Computed values

crystal	space group	system	functional	bulk modulus [GPa]
triclinic Tl4WO5	P1	no spin	r²SCAN+rVV10	19
orthorhombic Rb5TaTl2As4	Pnma	-	r²SCAN+rVV10	19
cubic CsAuSi2Cl6	Pa-3	-	r²SCAN	8
monoclinic SrIr2O4	P2_1/m	-	r²SCAN	133
monoclinic NaCa3Gd4Ti3Ta4NbO28	P2/m	-	r²SCAN	173
cubic Si7C8P	F-43m	-	r²SCAN	229
rhombohedral CaMg(O2)2	R-3	-	r²SCAN+rVV10	120
monoclinic AcVO4	P2_1/c	-	r²SCAN+U	98
rhombohedral VSiO3	R-3	-	r²SCAN+U	228
MnGeN2	Pna21	-	r²SCAN	167
triclinic CuNi3O7	P-1	-	r²SCAN	131
WRe2C2	P63/mmc	-	r²SCAN	416
hexagonal MnRhSn	P6_3/mmc	-	r²SCAN	140
trigonal Sc3Hf3Os4Ir2	P-3m1	-	r²SCAN	211
orthorhombic Hf8Ti3Ta5Al12	Cmm2	-	r²SCAN	140
Heusler Pd2HfAl	Fm-3m	-	r²SCAN	169